an optimally tuned hybrid (PBE-based) gives Ba5Sb2O2 in P4/mmm a tuned share of exact exchange at short range of 31.5 % and a spread of the Wannier function that it's tuned on of 4.78 Å².

an optimally tuned hybrid (PBE-based) gives rocksalt strontium monoxide in No. 225 a tuned share of exact exchange at short range of 26.5 % and a spread of the Wannier function that it's tuned on of 1.36 Å².

an optimally tuned hybrid (PBE-based) gives CsGaS2-mC16 in C2/c a tuned share of exact exchange at short range of 31.7 % and a spread of the Wannier function that it's tuned on of 2.36 Å².

an optimally tuned hybrid (PBE-based) predicts that Li29MgZnO(CN2)15(NH2) in No. 8 has a tuned share of exact exchange at short range of 41.5 % and a spread of the Wannier function that it's tuned on of 2.76 Å².

an optimally tuned hybrid (PBE-based) gives OsSi2P4 in No. 9 a tuned share of exact exchange at short range of 9.9 % and a spread of the Wannier function that it's tuned on of 2.40 Å².

an optimally tuned hybrid (PBE-based) predicts that Lu2HfS5 in No. 2 has a tuned share of exact exchange at short range of 32.0 % and a spread of the Wannier function that it's tuned on of 2.28 Å².

an optimally tuned hybrid (PBE-based) predicts that Hg3Sb4Te4F28 in No. 2 has a tuned share of exact exchange at short range of 31.0 % and a spread of the Wannier function that it's tuned on of 4.02 Å².

an optimally tuned hybrid (PBE-based) gives SrBiSbO6 in No. 149 a tuned share of exact exchange at short range of 23.0 % and a spread of the Wannier function that it's tuned on of 0.95 Å².